First-principles data

[r2SCAN ΔSCF on r2SCAN+rVV10 geometries] Ru(0001)-(2×2) with 0.25 ML of O in hcp sites, N atom (bonded to 2 C) of intact adsorbed 1,2,4-triazole, 0.99 nm⁻² coverage (remark: its lab check passed, but had no case like this): core-level N 1s binding energy (from the Fermi level, calibrated to one measured line) = 398.83 eV
[r2SCAN] amorphous In-Ga oxide (In:Ga = 3:1), In atom (with a share of the trapped electrons; neighbours O at 2.10, 2.13, 2.21 and 2.21 Å; nearest metal In at 3.11 Å; 4.67 Å from the defect) at interstitial H (charge -1; as a hydroxyl; nearest metals In at 2.5 Å, In at 2.5 Å, In at 2.8 Å, In at 3.0 Å and In at 3.1 Å) (remark: a learned potential made the glass; it may ionize in a larger cell; metals trap two of the electrons, and in HSE06 such forms are almost never as stable as charge +1; includes a lasting rearrangement of the glass): gain of s electrons in the atom's sphere (relative to the same atom without the defect) = 0.06
[RPBE//rev-vdW-DF2] CH2CCH(ads) → CHCCH(ads) + H(ads) on the Cu(111) surface: activation barrier from the adsorbed reactant = 1.44 eV
[r2SCAN] amorphous InGaZnO4 of low density (5.24 g/cm³), O atom (bonded to 1 In, 1 Ga and 1 Zn; 3.40 Å from the defect) at an O vacancy holding one H (charge -1; as H on metal; the missing O was bonded to 2 In and 1 Zn; nearest metals In at 1.6 Å, In at 1.8 Å, Zn at 2.2 Å, Zn at 2.6 Å and In at 3.4 Å) (remark: not checked against measurements; a learned potential made the glass; metals trap two of the electrons, and in HSE06 such forms are almost never as stable as charge +1; without the cell's charged background, about 0.2 eV higher per unit of positive charge; with the core hole its sign may differ): initial-state O 1s binding-energy shift (relative to its element's mean in the defect-free film) = -0.51 eV, initial-state O 1s binding-energy shift (relative to the same atom without the defect) = 0.30 eV
[rev-vdW-DF2] F in place of one Si atom 3.1 Å below the Ni-terminated δ-Ni2Si(100) surface, axes b < a < c: height of F above the clean surface's top atoms = -3.15 Å, displacement of F from the lattice site = 0.12 Å, distance from F to the nearest Ni = 2.22 Å, Bader charge of F = -0.73 e, largest displacement of a host atom = 0.19 Å
[r2SCAN+rVV10] wurtzite AlN co-doped with Zn (8.33% of cation sites) and Hf (8.33% of cation sites), (0001)-oriented film at 0% biaxial strain, single Al40Zn4Hf4N48 special quasirandom structure: density = 4.353 g/cm³, effective polar phonon frequency (perpendicular to c) = 636 cm-1, effective polar phonon frequency (along c) = 534 cm-1
[transition-state theory on HSE06-D3(BJ)//r2SCAN+rVV10] amorphous Si3N4, surface groups: 4.3 NH2/nm² + 4.3 NH/nm², reaction Ru(chd)(CO)3 → RuC9H8O3(NH2)* (in which the surface's Si-N bond parts, with what it took from the surface in brackets; Ru(chd)(CO)3 = tricarbonyl(1,3-cyclohexadiene)ruthenium) at a full inhibitor layer of butanal (bound by butanal → C4H8O*; 0.9 per nm²), 10 Pa gas pressure, 1.16 nm² cell (remark: not checked against measurements; its edge-sharing tetrahedra may be unusually reactive; one patch of a glass that a learned potential made; the product can fall back, so it assumes a further step that takes 1 s; the slab has a lower form; with estimated vibrations): log10 of the net rate per site in s⁻¹, ignoring competing reactions (150 °C) = -16.3, log10 of the net rate per site in s⁻¹, ignoring competing reactions (250 °C) = -16.3, log10 of the net rate per site in s⁻¹, ignoring competing reactions (350 °C) = -16.2
[DD-PBE0 on HSE06 geometries] alpha-quartz silicon(IV) oxide (space group P3_221, #154), nitrogen–germanium defect pair (NO–GeSi), q = +1, S = 1, approximate C1 symmetry: net spin on all the Ge atoms = -0.01 electrons, net spin on all the N atoms = 1.86 electrons, net spin on all the O atoms = 0.15 electrons, net spin on all the Si atoms = -0.01 electrons
[HSE06 on r2SCAN geometries] Al2O3, recoiling O atom, corundum structure, bonded to 4 Al, 190-atom cell at 0 K, kicked along [-0.57 1 -0.43 -0.25], 48° from pointing at a bonded neighbour, on a line that passes 1.1 Å from the O atom 4.5 Å ahead, one trajectory after a recoil of 32.6 eV (remark: not checked against measurements): potential energy over the perfect crystal's (at the trajectory's highest frame) = 23.77 eV
[HSE06+rVV10 on r2SCAN+rVV10 geometries] one In atom on free-standing pristine monolayer 1H-MoS2 (remark: the same calculation in r2SCAN+rVV10 missed its lab check): binding energy (at its deepest site, against the free atom, positive if bound) = 1.49 eV, energy relative to the free atom (at the transition state for passing through) = 4.89 eV
[r2SCAN + a Boltzmann size-effect model] Ge2LuNi2 (space group I4/mmm, #139), (101) surface orientation, [010] transport direction, no grain boundaries, purely diffuse surface scattering (remark: not checked against measurements; its bulk resistivity comes from a calculation that missed its lab check): thin-film resistivity at 295 K (5 nm thick) = 44.9 μΩ cm, thin-film resistivity at 295 K (10 nm thick) = 37.4 μΩ cm, thin-film resistivity at 295 K (20 nm thick) = 33.7 μΩ cm
[r2SCAN] elemental silicon (Si) (space group Fd-3m, #227), ordered alloy with B substituting for 1 of 8 Si atoms, charge-neutral Si7B cell with P-43m symmetry, under [111] uniaxial tensile stress, remaining stresses zero: transverse strain (along [1-10], at 1% tensile strain) = -0.3 %, transverse strain (along [1-10], at 2.5% tensile strain) = -0.6 %, transverse strain (along [1-10], at 5% tensile strain) = -1.3 %, transverse strain (along [1-10], at 7.5% tensile strain) = -1.8 %, transverse strain (along [1-10], at 10% tensile strain) = -2.1 %, transverse strain (along [1-10], at 12.5% tensile strain) = -2.4 %
[r2SCAN-D4//ωB97X-D3(BJ)] the gas-phase dissociative electron attachment e⁻ + CF2Cl2 → CF2Cl⁻ + Cl (remark: not checked against measurements): thermochemical threshold energy at 0 K = 1.44 eV
[r2SCAN+rVV10//rev-vdW-DF2] surface decomposition of CH4* to CH3* + H* on the Al termination of θ-CuAl2(001) (remark: the same calculation in rev-vdW-DF2 missed its lab check): activation barrier from the adsorbed reactant = 1.39 eV, energy of the transition state relative to the gas-phase reactant = 1.27 eV
[r2SCAN+rVV10] freestanding (111)-oriented HfO2 thin film 6 cation layers thick, cut from the ferroelectric orthorhombic Pca2_1 phase, bare slab, polar direction along c (remark: not checked against measurements): energy of the crystal that it was cut from relative to the bulk monoclinic (P21/c) phase = 44.8 meV per cation, vacuum level at the polarization's positive face minus that at its negative face = -2.71 eV
[PBEsol on r2SCAN geometries] Cu3Au (space group Pm-3m), coherent twin boundary on (111) (remark: not checked against measurements): fault energy = 36.0 mJ/m²
[HSE06 on r2SCAN geometries] amorphous Ga2O3, H atom (nearest O at 0.978 and 2.61 Å; its O has Ga at 1.89 Å (which has 4 O), Ga at 2.11 Å (5 O)) at interstitial H (charge 0; as a hydroxyl; nearest metals Ga at 2.4 Å, Ga at 2.6 Å, Ga at 2.6 Å, Ga at 3.2 Å and Ga at 3.2 Å) (remark: a learned potential made the glass; this form is never the stable one in HSE06): net s spin on the atom (in its PAW sphere) = -0.003 electrons
[r2SCAN-D4//ωB97X-D3(BJ)] gas-phase dissociative electron attachment e⁻ + SnCl(OEt) → Sn(OEt)⁻ + Cl (remark: not checked against measurements): thermochemical threshold energy at 0 K = 3.13 eV
[PBE0-D3(BJ)//ωB97X-D3(BJ)] the gas-phase dissociation Y(SH)3 → Y(SH)2 + SH (remark: not checked against measurements): bond dissociation energy at 0 K = 4.04 eV
[optB88-vdW//r2SCAN+rVV10] bare Mo(110), reaction MoO2Cl2 → MoO2Cl* + Cl* at a full inhibitor layer of 3-hexyne (bound by hexyne → C6H9* + ½ H2; 3.3 per nm²), 1.54 nm² cell (remark: not checked against measurements): reaction energy (from the separated reactants to the adsorbed products) = -2.29 eV
[PBEsol + a wind-force scattering model] elemental rhodium (Rh) (space group Fm-3m, #225), vacancy-mediated jump of one Ag solute atom into an adjacent vacant Rh site, jump distance 2.69 Å, fractional displacement (0, 0.5, 0.5) (remark: the same calculation in r2SCAN missed its lab check; the calculated sign isn't robust; its sign is often wrong in transition metals): electron-wind coefficient K, the wind's effective charge times the resistivity (negative if pushed along the electron flow) (current along the jump) = -1 μΩ cm
[rev-vdW-DF2] clean Co(0001) single-crystal surface, ordered monolayer of the phosphonic acid C11H25O3P (R-PO(OH)2 → RPO3H* + ½ H2, R = undecyl), areal density 3.17 nm⁻², 1-molecule supercell (remark: not checked against measurements; uncertain by about 0.2 μB): change in the ferromagnetic slab's spin moment on coating = 0.1 μB per molecule
[r2SCAN+rVV10] H-covered Si(001)-2×1, strained by −3.0% in its plane, reaction Sn (second layer) + Si (top layer) → Sn (top layer) + Si (second layer) (direct exchange between the top two layers; the two bonded atoms swap places directly, with no adatom or vacancy to help), 2.22 nm² cell (remark: not checked against measurements): activation barrier = 2.46 eV, reverse barrier = 2.54 eV
[PBEsol ΔSCF on r2SCAN+rVV10 geometries] uncovered (110) face of tungsten, Al atom (in C2H5Al; bonded to C, and to 4 W of the surface) of reacted AlEt3 (split into C2H5Al (on W) and 2 × C2H5 (on W)), 0.88 nm⁻² coverage (remark: not checked against measurements; other products may be lower): core-level Al 2p3/2 binding-energy shift (relative to Al bonded to 3 C in gaseous AlEt3, after adding the adsorbate-free surface's work function) = -2.01 eV